Simulation summary

* Mg3ZnSiGeO8 (P3m1): PBEsol isotropic aggregate VS 3.351 km s⁻¹, Debye temperature from elastic wave velocities 507.5 K
* ZnHg3S2Te2 (P3m1): PBEsol ΔEf -0.25 eV/atom
* SnGeS3Se (C2/m): PBE ΔEf -0.34 eV/atom
* B3N2P (Imm2): LDA cell volume per atom 7.5 Å3/atom
* GaLiHf (P-6m2), (11-20) slab, 4.4 Å film: PET-OMAD-S (machine-learned potential) specific surface energy 1.21 J/m2
* wurtzite SiC, (10-10) slab, 16.0 Å film, hydrogen-capped: GLLB-SC calculated band-gap energy 4.16 eV; vs experiment: bulk SiC (2H, P63mc): band gap 3.3 eV (indirect)
* ZnZrHf (I4mm), (110) slab, 6.8 Å film: PBEsol average nearest-neighbour interatomic distance 2.784 Å, film thickness (nucleus to nucleus) 4.713 Å, minimum distance between any two atoms 2.703 Å
* AlMn2Nb (Fm-3m): PBEsol density of states N(E) averaged over approximately EF ± 0.4 eV 0.766 states/eV per atom, spin polarization near EF -74.55 %, largest single-site spin moment (m_max) 1.212 μB
* ordered Si0.5Ge0.5O2 (Cmmm), (100) slab, 6.1 Å film: revPBE ionization potential (IP) 7.97 eV
* BiSbTe3, 2D slab: PBE+D3(BJ) (remark: doubtful) electron affinity 3.48 eV
* CoPtSi4 (R-3m), neutral Pt interstitial, 24-atom cell: PBEsol maximum atomic displacement in the host lattice 0.169 Å
* Cu4OSe (P-43m), (110) slab, 6.6 Å film: r2SCAN+rVV10 specific surface energy 0.60 J/m2